C40 VSi2 (P6422) was studied in LAK, where its net magnetization equals 0.09 μ_B/atom.
Within optB88-vdW, scacchite (MnCl2) (R-3m) (remark: in its own antiferromagnetic order) is found to have a net magnetization of 0.00 μ_B/atom.
cobalt gallate (Imma) was studied in PBE0 (remark: in its own antiferromagnetic order), where its net magnetization equals 0.00 μ_B/atom.
Within LDA, rock-salt gadolinium monoarsenide is found to have a net magnetization of 3.48 μ_B/atom.
alpha-uranium disilicide was studied in r²SCAN (remark: in its own antiferromagnetic order), where its net magnetization equals 0.00 μ_B/atom.
Within vdW-DF3-opt2, spinel Rh$_{2}$CuS$_{4}$ (Fd$\bar{3}$m) is found to have a net magnetization of 0.00 μ_B/atom.
EuKGeS$_{4}$ (P2$_{1}$) was studied in r²SCAN+D4, where its net magnetization equals 0.86 μ_B/atom.
LuCoC2 (Amm2) was studied in r²SCANh, where its net magnetization equals 0.00 μ_B/atom.